Simulation summary

r2SCAN molecular dynamics run on Si(100)-(2×1), with one Cl on each dimer atom, one impact of a neutral 35 eV Ar atom, incident along the normal, aimed at a point 0.1 Å from the highest atom, which is Cl, on a line that passes 0.10 Å from Cl 1.9 Å above the top and 0.67 Å from Si at the top, slab at 0 K, depths below the host's highest atom, negative above it (remark: one trajectory, not a mean) finished: kinetic energy of the projectile (at 1 fs) = 35.01 eV, kinetic energy of the projectile (at 6 fs) = 34.94 eV, kinetic energy of the projectile (at 11 fs) = 33.93 eV, kinetic energy of the projectile (at 16.2 fs) = 27.07 eV, kinetic energy of the projectile (at 21.4 fs) = 9.45 eV, kinetic energy of the projectile (at 26 fs) = 0.90 eV
r2SCAN molecular dynamics run on clean W(100) surface, one impact of a neutral 8 eV He atom, incident along the normal, on a line that passes 1.41 Å from W at the top and 1.74 Å from W at the top, slab at 0 K, at the moment of the greatest force on the projectile (remark: the total energy wasn't well conserved; one trajectory, not a mean) finished: kinetic energy of the projectile = 1.17 eV
r2SCAN molecular dynamics run on clean Pt(111) surface, one impact of a neutral 4 eV Xe atom, target at 0 K, bombarded at 45° to the normal, line of incidence 1.61 and 1.20 Å from two Pt atoms in the top surface plane, depth zero at the highest host atom, negative on the vacuum side (remark: one trajectory, not a mean) finished: kinetic energy of the projectile (at 136.8 fs) = 2.51 eV, kinetic energy of the projectile (at 172.8 fs) = 2.40 eV, kinetic energy of the projectile (at 244.8 fs) = 2.60 eV, kinetic energy of the projectile (at 316.8 fs) = 2.72 eV, kinetic energy of the projectile (at 388.8 fs) = 2.67 eV, kinetic energy of the projectile (at 460.8 fs) = 2.62 eV